Calculated properties

## H3 Se1 Tl1 in P2<sub>1</sub>/c
r²SCAN+rVV10 results
nearest-neighbour H–H distance: 0.75 Å
shortest H–Se distance: 1.47 Å
shortest Tl–Se distance: 3.09 Å

## NaTaF<sub>6</sub> (sodium hexafluorotantalate) in Fm-3m
r2SCAN results
shortest Ta–F distance: 1.91 Å
shortest Na–F distance: 2.27 Å

## YPtZn in Cmcm
r2SCAN results
shortest Pt–Zn distance: 2.70 Å
shortest Y–Pt distance: 2.91 Å

## Al1 C1 Y3 in Pm-3m
r2SCAN results
shortest Y–C distance: 2.44 Å
shortest Y–Al distance: 3.46 Å

## Fe22ZnC6 in Fm-3m
r2SCAN results
shortest Fe–C distance: 2.05 Å
nearest-neighbour Fe–Fe distance: 2.39 Å
shortest Fe–Zn distance: 2.53 Å

## Br6 Ge1 Hf1 in C2/m
r²SCAN+rVV10 results
shortest Hf–Br distance: 2.59 Å
shortest Ge–Br distance: 2.76 Å

## Dy6TeO12 in R-3
r2SCAN results
shortest Te–O distance: 1.95 Å
shortest Dy–O distance: 2.19 Å

## La3SbAs in Pnma
r²SCAN+rVV10 results
shortest La–As distance: 3.00 Å
shortest La–Sb distance: 3.22 Å

## Y3Pd3Ga8 in C2/m
r2SCAN results
shortest Pd–Ga distance: 2.52 Å
nearest-neighbour Ga–Ga distance: 2.61 Å
shortest Y–Ga distance: 3.01 Å
shortest Y–Pd distance: 3.12 Å

## La4 P1 Se2 Te1 in P2/m
r²SCAN+rVV10 results
shortest La–P distance: 2.98 Å
shortest La–Se distance: 2.99 Å
shortest La–Te distance: 3.18 Å

## Bi2 O16 Te2 W3 in C2/c
r2SCAN results
shortest W–O distance: 1.76 Å
shortest Te–O distance: 1.87 Å
shortest Bi–O distance: 2.20 Å

## Br4 Cl3 Cs8 H1 in R-3m
r²SCAN+rVV10 results
shortest Cs–H distance: 3.37 Å
shortest Cs–Cl distance: 3.45 Å
shortest Cs–Br distance: 3.57 Å

## Al2Se3 in P21/c
r²SCAN+rVV10 results
shortest Al–Se distance: 2.32 Å

## Ca2Cu3AuGa4 in P-4m2
r2SCAN results
shortest Cu–Ga distance: 2.40 Å
shortest Au–Ga distance: 2.53 Å
shortest Ca–Ga distance: 3.19 Å

## K2 Ni3 S4 in Fmmm
r2SCAN results
shortest Ni–S distance: 2.19 Å
shortest K–S distance: 3.34 Å

## Bi1 C2 Ni1 Sc4 in P-6m2
r2SCAN results
shortest Sc–C distance: 2.26 Å
shortest Sc–Ni distance: 2.68 Å
shortest Sc–Bi distance: 3.21 Å

## Ir1 Pd1 Zr4 in Cmmm
r2SCAN results
shortest Zr–Ir distance: 2.86 Å
shortest Zr–Pd distance: 2.87 Å

## Mo1 Pt1 Ta6 in I4/mmm
r2SCAN results
shortest Ta–Mo distance: 2.80 Å
shortest Ta–Pt distance: 2.80 Å
nearest-neighbour Ta–Ta distance: 2.82 Å

## Zr2TiNi2Pd2As4 in Pm
r2SCAN results
shortest Ni–As distance: 2.34 Å
shortest Pd–As distance: 2.47 Å
shortest Zr–As distance: 2.65 Å
shortest Ti–As distance: 2.71 Å

## Sb1 Se2 Sn3 in Pnma
r²SCAN+rVV10 results
shortest Sn–Se distance: 2.73 Å
shortest Sn–Sb distance: 2.96 Å

## Au1 Cs3 H4 in Imm2
r²SCAN+rVV10 results
shortest Au–H distance: 1.69 Å
shortest Cs–H distance: 2.88 Å

## As3 In1 O9 in Cc
r2SCAN results
shortest As–O distance: 1.63 Å
shortest In–O distance: 2.12 Å

## Cu4 Ho1 In1 in F-43m
r2SCAN results
nearest-neighbour Cu–Cu distance: 2.52 Å
shortest Cu–In distance: 2.96 Å
shortest Ho–Cu distance: 2.96 Å

## Au1 Cs1 P2 S7 in C2/c
r²SCAN+rVV10 results
shortest P–S distance: 1.95 Å
shortest Au–S distance: 2.36 Å
shortest Cs–S distance: 3.52 Å

## Y8PdTe4Se3 in R-3m
r²SCAN+rVV10 results
shortest Y–Pd distance: 2.78 Å
shortest Y–Se distance: 2.88 Å
shortest Y–Te distance: 3.08 Å

## Mg5Pd2Au in Pbam
r2SCAN results
shortest Mg–Au distance: 2.69 Å
shortest Mg–Pd distance: 2.73 Å

## Ag1 Au1 Ca1 Si2 in I-4m2
r2SCAN results
nearest-neighbour Si–Si distance: 2.30 Å
shortest Ag–Si distance: 2.57 Å
shortest Au–Si distance: 2.57 Å
shortest Ca–Si distance: 3.24 Å

## Ag2 Cl13 in P-1
r²SCAN+rVV10 results
nearest-neighbour Cl–Cl distance: 2.00 Å
shortest Ag–Cl distance: 2.33 Å

## Cs4Ag3F10 in I4/mmm
r2SCAN results
shortest Ag–F distance: 2.16 Å
shortest Cs–F distance: 3.01 Å

## Co1 Nb1 S2 in P2<sub>1</sub>/c
r2SCAN results
shortest Co–S distance: 2.15 Å
shortest Nb–S distance: 2.41 Å

## La5 Mg2 Sn1 in I4/mmm
r2SCAN results
nearest-neighbour La–La distance: 3.49 Å
shortest La–Mg distance: 3.49 Å
shortest La–Sn distance: 3.49 Å

## Co1 Er1 Si1 in Pnma
r2SCAN results
shortest Co–Si distance: 2.38 Å
shortest Er–Co distance: 2.80 Å